## Ca₂AlSi (Amm2)
PET-MAD-S 1.6 (machine-learned potential) results
atomic volume: 26.0 A^3/atom

## Ca4I5Cl3 (Cm)
PET-MAD-S 1.6+D3(BJ) (machine-learned potential) results
atomic volume: 35.9 A^3/atom

## Mo₂SSeTe₂ (P3m1)
DFT (LDA) results
ΔHf: -0.55 eV atom⁻¹

## BaSrInAsO6 (F-43m)
DFT-r2SCAN results
atomic volume: 12.7 A^3/atom

## Mg₂HgZnSe₄ (I4̄2m)
DFT-HSE06 results
unit cell dimension a: 5.965 Å
unit-cell parameter c: 11.79 Å
theoretical density: 4.992 g/cm3
mean NN distance: 2.525 Å

## Al₂B₃P₄As (R3m)
DFT-r2SCAN results
atomic volume: 15.5 A^3/atom

## CrC (Fm-3m), +0.8% biaxial strain in the (110) plane
r²SCAN+SOC results
electronic density of states near the Fermi level (within about 0.2 eV): 0.441 states/eV per atom
highest spin magnetic moment among all atomic sites: 2.195 μB
largest absolute orbital contribution to an atom's magnetic moment: 0.021 μB

## V3S5Se (Cm)
rVV10 results
remark: without LO-TO splitting
highest Γ-point phonon frequency: 429 cm⁻¹

## Na₄TlI₅ (Immm)
r²SCAN+D4 results
atomic volume: 35.5 A^3/atom

## GaAl₂P₂Sb (I4̄m2)
PET-OMat-S (machine-learned potential) results
C44: 45.64 GPa
Voigt-Reuss-Hill Poisson ratio ν_VRH: 0.263
HV (empirical estimate): 5.597 GPa
polycrystalline longitudinal sound velocity: 5.666 km/s
shear sound speed (polycrystalline): 3.216 km/s
Debye temperature ΘD from the average sound velocity: 370.4 K

## Ti3Cu2 (I4/mmm)
PET-OMat-S (machine-learned potential) results
C44: 85.59 GPa
Voigt-Reuss-Hill Poisson ratio ν_VRH: 0.317
polycrystalline longitudinal sound velocity: 5.554 km/s
shear sound speed (polycrystalline): 2.874 km/s
Debye temperature ΘD from the average sound velocity: 389.0 K
expt.: Cu0.4Ti0.6 (alloy, amorphous): Debye temperature = 306 K (calorimetric, melt-spun ribbon, from low-temperature T^3 term, pulse calorimetry)

## Cd₂Zn₂S₃Te (P3m1)
DFT-HSE06 results
electron band mass: 0.15 m0

## ordered ZnS₀.₅Te₀.₅ (P4̄m2), uniaxial strain ∥ [001]: +1.6%
PBEsol on HSE06 bands + spin-orbit coupling results
remark: doubtful
spherically averaged electron mobility μn (300 K): 501.3 cm²/(V s)
electron mobility along the stress direction at 300 K: 546.2 cm²/(V s)
average electron mobility perpendicular to the stress at 300 K: 478.8 cm²/(V s)
hole mobility at 300 K averaged over x, y and z: 164.3 cm²/(V s)
hole mobility parallel to the applied stress at 300 K: 94.16 cm²/(V s)
average hole mobility perpendicular to the stress at 300 K: 199.4 cm²/(V s)

## BaIn₂Ga₂ (I4/mmm)
PET-OMat-S (machine-learned potential) results
incompressibility: 40 GPa

## Cu₂Au (Cmcm)
DFT (LDA) results
ΔHf: -0.03 eV atom⁻¹

## CsTl₂BiF₆ (R3)
N12 results
atomic volume: 23.3 A^3/atom